We ran r²SCAN on AgCdAlTe3 in C2221, orthorhombic and found that its volumetric mass density is 5.43 g cm⁻³, its formation energy ΔE_cp relative to the most competing phases is 4 meV/atom and its crystal binding energy relative to isolated atoms is 2.87 eV atom⁻¹.
We ran r²SCAN on MgNi2Sn2 in Cmcm and found that its net magnetic moment μ is 0.0 μB/atom.
When Ag16Cu8RuP7Se32 in P1, triclinic is calculated with r²SCAN, the volumetric mass density is 5.75 g cm⁻³, the formation energy ΔE_cp relative to the most competing phases is 36 meV/atom and the crystal binding energy relative to isolated atoms is 3.10 eV atom⁻¹.
We ran r²SCAN on the (1 1 2) TaRh surface in P4/mmm, tetragonal and found that its workfunction is 3.9 eV.